{"formula": "rhombohedral Al13Fe3(02-21)", "sg": "R3c", "case": "Al-terminated, with FeAl2, Al and Fe beneath and, on the other side, Fe-terminated, with Al beneath", "xc": "DFT-r2SCAN", "averaged surface energy E_surf [J/m²]": 1.51, "average of the principal surface stresses (mean of both faces, tension positive) [N/m]": 2.1}
{"formula": "tetragonal HfN4Ti4(110)", "sg": "I4/m", "case": "Hf-terminated, with TiN beneath and, on the other side, TiN-terminated, with TiN and TiN beneath", "xc": "DFT-r2SCAN", "averaged surface energy E_surf [J/m²]": 2.32, "average of the principal surface stresses (mean of both faces, tension positive) [N/m]": 2.5}
{"formula": "tetragonal Bi2MgNi2Zr(001)", "sg": "I-42d", "case": "terminated by 2 Ni, with MgZrBi2 beneath and, on the other side, MgZrBi2-terminated, with 2 Ni beneath", "xc": "DFT-r2SCAN", "averaged surface energy E_surf [J/m²]": 1.37, "average of the principal surface stresses (mean of both faces, tension positive) [N/m]": 0.2}
{"formula": "LaMg4Cu", "sg": "P-62m", "case": "(11-20) surface, ending in half a plane of Mg over Mg and 2 Mg and, on the other side, ending in half a plane of Mg over 2 La", "xc": "DFT-r2SCAN", "averaged surface energy E_surf [J/m²]": 0.94, "average of the principal surface stresses (mean of both faces, tension positive) [N/m]": 0.5}
{"formula": "rhombohedral Ir3LaSi7(0001)", "sg": "R-3c", "case": "La-terminated, with 3 Si beneath and, on the other side, terminated by 3 Si, with Ir3Si beneath", "xc": "DFT-r2SCAN", "averaged surface energy E_surf [J/m²]": 1.71, "average of the principal surface stresses (mean of both faces, tension positive) [N/m]": 2.3}
{"formula": "tetragonal Ge2Sb2TaTi(001)", "sg": "P4mm", "case": "Sb-terminated, with Ti beneath and, on the other side, Sb-terminated, with Ta beneath", "xc": "DFT-r2SCAN", "averaged surface energy E_surf [J/m²]": 0.90, "average of the principal surface stresses (mean of both faces, tension positive) [N/m]": 1.8}
{"formula": "ζ-FeZn13(001)", "case": "Zn-terminated, with 2 Zn beneath and, on the other side, Zn-terminated, with Zn beneath", "xc": "DFT-r2SCAN", "averaged surface energy E_surf [J/m²]": 1.15, "average of the principal surface stresses (mean of both faces, tension positive) [N/m]": 1.6}
{"formula": "rhombohedral Ir2La3(0001)", "sg": "R-3", "case": "terminated by 3 La, with 3 Ir beneath and, on the other side, La-terminated, with 3 La beneath", "xc": "DFT-r2SCAN", "averaged surface energy E_surf [J/m²]": 0.88, "average of the principal surface stresses (mean of both faces, tension positive) [N/m]": 1.1}
{"formula": "hexagonal SrZn5(10-10)", "sg": "P6/mmm", "case": "Zn-terminated, with 2 Zn beneath and, on the other side, SrZn-terminated, with Zn beneath", "xc": "DFT-r2SCAN", "averaged surface energy E_surf [J/m²]": 0.91, "average of the principal surface stresses (mean of both faces, tension positive) [N/m]": 1.2}
{"formula": "cubic InPd2Ti(111)", "sg": "Fm-3m", "case": "Ti-terminated, with Pd beneath and, on the other side, Pd-terminated, with In beneath", "xc": "DFT-r2SCAN", "averaged surface energy E_surf [J/m²]": 1.62, "average of the principal surface stresses (mean of both faces, tension positive) [N/m]": 1.2}
{"formula": "LaTaGe3", "sg": "P63/mmc", "case": "(0001) surface, ending in Ta over LaGe3 and, on the other side, ending in LaGe3 over Ta", "xc": "DFT-r2SCAN", "averaged surface energy E_surf [J/m²]": 1.40, "average of the principal surface stresses (mean of both faces, tension positive) [N/m]": 0.6}
{"formula": "monoclinic HgC4N3H5Cl2(011)", "sg": "P21/m", "case": "terminated by H (out of NH2), with H (out of HCl2), 2 C (out of C3N), CNH (out of HgC2N2H2), CN (out of C3N), Cl (out of HCl2), NH (out of NH2) and H beneath and, on the other side, terminated by H (out of NH2), with HCl (out of HCl2), 2 C (out of C3N), HgCNH (out of HgC2N2H2), CN (out of C3N), 2 Cl (out of HCl2), NH (out of NH2) and H beneath", "xc": "r2SCAN+rVV10", "averaged surface energy E_surf [J/m²]": 0.24, "average of the principal surface stresses (mean of both faces, tension positive) [N/m]": -0.1}
{"formula": "cubic In3S4(100)", "sg": "Fd-3m", "case": "terminated by a half-occupied layer of In, with 2 S beneath", "xc": "DFT-r2SCAN", "averaged surface energy E_surf [J/m²]": 0.22, "average of the principal surface stresses (mean of both faces, tension positive) [N/m]": 1.3}
{"formula": "orthorhombic CdCu2GeSe2Te2(111)", "sg": "Fmm2", "case": "terminated by a half-occupied layer of Cd, with Se beneath and, on the other side, terminated by a half-occupied layer of Cd, with Te beneath", "xc": "r2SCAN+rVV10", "averaged surface energy E_surf [J/m²]": 0.55, "average of the principal surface stresses (mean of both faces, tension positive) [N/m]": 0.2}
{"formula": "orthorhombic B6C3Nb7(021)", "sg": "Cmmm", "case": "Nb-terminated, with C beneath and, on the other side, Nb-terminated, with Nb beneath", "xc": "DFT-r2SCAN", "averaged surface energy E_surf [J/m²]": 3.45, "average of the principal surface stresses (mean of both faces, tension positive) [N/m]": 1.8}
{"formula": "orthorhombic Ba2Cu3O7Tm(010)", "sg": "Pmmm", "case": "Cu3O4-terminated, with Ba2TmO3 beneath and, on the other side, Ba2TmO3-terminated, with Cu3O4 beneath", "xc": "DFT-r2SCAN", "averaged surface energy E_surf [J/m²]": 1.17, "average of the principal surface stresses (mean of both faces, tension positive) [N/m]": 2.6}